Simulation summary

LiScAlNbO6 in Pm | vdW-DF-cx (remark: doubtful) | electron effective mass 4.53 m_e